{"compound": "gas-phase reaction Ti(C5Me5)(OMe)3 + HF → Ti(C5Me5)F(OMe)2 + MeOH", "method": "r²SCAN-D4//PBE0-D3(BJ)", "remark": "not checked against measurements", "298 K reaction enthalpy [kJ mol⁻¹]": -49.7}
{"compound": "gas-phase reaction MoOF4 + Si(O)(OSiH3)2 → MoO(OSiF(OSiH3)2)F3", "system": "second reactant: a molecular model of a silanone, which is an Si=O; surface modeled: silica", "method": "PBE0-D3(BJ)//ωB97X-D3(BJ)", "remark": "not checked against measurements; the new group bends back onto the metal, which a surface may not allow", "ΔHr(T = 298 K) [kJ mol⁻¹]": -342.4}
{"compound": "the gas-phase reaction SiH3N(CH3)2 → HN(CH3)2 + SiH2", "method": "rev-vdW-DF2//PBE0-D3(BJ)", "remark": "not checked against measurements", "ΔHr(T = 298 K) [kJ mol⁻¹]": 267.9}
{"compound": "the gas-phase reaction InH2I → InH + HI", "method": "r²SCAN-D4//PBE0-D3(BJ)", "remark": "not checked against measurements", "298 K reaction enthalpy [kJ mol⁻¹]": 161.2}
{"compound": "gas-phase reaction IrCl(cod) + NH3 → Ir(NH2)(cod) + HCl", "system": "cod: 1,5-cyclooctadiene", "method": "PBE0-D3(BJ)", "remark": "not checked against measurements; a species has a lower, rearranged form", "298 K reaction enthalpy [kJ mol⁻¹]": 113.8, "reaction entropy ΔSr (298 K, 1 bar) [J/(mol K)]": -3}
{"compound": "gas-phase reaction Zr(OEt)4 + H2S → Zr(OEt)3(SH) + EtOH", "method": "CCSD(T)//PBE0-D3(BJ)", "remark": "not checked against measurements", "298 K reaction enthalpy [kJ mol⁻¹]": 38.1}
{"compound": "the gas-phase reaction Mo(CH2CHCH2)4 → Mo(CH2CHCH2)2(CH2CHCH) + CH3CHCH2", "method": "PBE0-D3(BJ)", "remark": "not checked against measurements", "ΔHr(T = 298 K) [kJ mol⁻¹]": 153.7, "reaction entropy ΔS at T = 298 K and p = 1 bar [J/(mol K)]": 240}
{"compound": "gas-phase reaction Al(dmap)Cl2 → AlCl2 + dmap", "system": "dmap: 1-dimethylamino-2-propoxide", "method": "ωB97M-V//PBE0-D3(BJ) in PySCF", "remark": "not checked against measurements", "ΔHr(T = 298 K) [kJ mol⁻¹]": 608.2}
{"compound": "the gas-phase protolysis Ir(MeCp)(chd) + HI → Ir(chd)I + MeCpH", "system": "MeCpH: 1-methylcyclopentadiene, chd: 1,3-cyclohexadiene", "method": "ωB97M-V//ωB97X-D3(BJ)", "remark": "this method missed its lab check on transition metals' reaction enthalpies", "ΔHr(T = 298 K) [kJ mol⁻¹]": 87.3, "Gibbs free energy of the products relative to the reactants at 100 °C and 1 bar [kJ mol⁻¹]": 68.7, "Gibbs free energy of the products relative to the reactants at 200 °C and 1 bar [kJ mol⁻¹]": 64.1, "Gibbs free energy of the products relative to the reactants at 300 °C and 1 bar [kJ mol⁻¹]": 59.7, "Gibbs free energy of the products relative to the reactants at 400 °C and 1 bar [kJ mol⁻¹]": 55.5}
{"compound": "the gas-phase reaction CH3CHCHCCH → CH3CCCCH + H2", "method": "PBE0-D3(BJ)", "remark": "not checked against measurements", "ΔHr(T = 298 K) [kJ mol⁻¹]": 175.6, "reaction entropy ΔS at T = 298 K and p = 1 bar [J/(mol K)]": 113}
{"compound": "the gas-phase abstraction WCl5 + H → WCl4 + HCl", "method": "CCSD(T)//ωB97X-D3(BJ)", "remark": "the same calculation in ωB97M-V missed its lab check on transition metals' reaction enthalpies; strong spin-orbit coupling is left out", "ΔHr(T = 298 K) [kJ mol⁻¹]": -172.0}
{"compound": "B(CH3)3 + Si2H6 → BH(CH3)2 + CH3SiH2SiH3 (gas-phase ligand exchange)", "method": "r²SCAN-D4//ωB97X-D3(BJ)", "remark": "not checked against measurements", "ΔHr(T = 298 K) [kJ mol⁻¹]": 14.0}
{"compound": "the gas-phase ligand exchange IrF6 + SiH2Cl2 → IrClF5 + SiH2ClF", "method": "r²SCAN-D4//ωB97X-D3(BJ)", "remark": "not checked against measurements; strong spin-orbit coupling is left out", "ΔHr(T = 298 K) [kJ mol⁻¹]": -78.0}
{"compound": "gas-phase reaction MoOCl3 → MoCl3 + O", "method": "rev-vdW-DF2//PBE0-D3(BJ)", "remark": "not checked against measurements", "ΔHr(T = 298 K) [kJ mol⁻¹]": 668.6}
{"compound": "gas-phase oxidative addition Ru(PhEt) + SiH2Cl2 → Ru(SiH2Cl)(PhEt)Cl", "system": "PhEt: ethylbenzene", "method": "PBE0-D3(BJ)//ωB97X-D3(BJ) (ωB97X-V for some structures)", "remark": "the same calculation in ωB97M-V missed its lab check on transition metals' reaction enthalpies", "ΔHr(T = 298 K) [kJ mol⁻¹]": -209.3}
{"compound": "the gas-phase reaction CH3CHCCCH2 → CH2CCCCH2 + H2", "method": "rev-vdW-DF2//PBE0-D3(BJ)", "remark": "not checked against measurements", "ΔHr(T = 298 K) [kJ mol⁻¹]": 133.7}